Computed values

According to r2SCAN+SOC, cubic Li-Zn-Au-Sn compound LiZnAuSn (space group F-43m) (at 4.5 GPa) has a volume of 16 Å³ per atom.

At the DFT (LDA) level, CoNi3 (space group R-3m) (-1.5% uniaxial strain along [0001]) shows a total magnetic moment per atom of 0.8 μB per atom. Experimentally, unstrained Co0.25Ni0.75 (alloy, fcc, Fm-3m) has a saturation moment per atom of 0.876 μB (298 K).

At the PET-OMAD-S (machine-learned potential) level, ZrSn3S8 (space group R-3m) shows a bulk elastic modulus of 41 GPa.

At the DFT (PBEsol) level, orthorhombic RuCo2NiSi8 (ruthenium cobalt nickel silicide) (space group Cmmm) shows a DOS within ~0.4 eV of EF of 0.329 states/eV per atom.